Calculations on InGaZnO4 in R3m (+2% biaxial strain in the (0001) plane) with CHGNet 0.3.0 (machine-learned potential) yield a volume per atom of 12.4 Å3/atom.
With PBE, we obtain for Pb2CaCl6 in I4/mmm an electron band mass of 0.77 m₀.
With PBE, we obtain for Tl2Ga2SeTe3 in Cmcm a theoretical energy band gap of 0.58 eV.
With PBE, we obtain for ordered W0.5Mo0.5O3 in P4/nmm, no. 129 a volume per atom of 14.4 Å3/atom.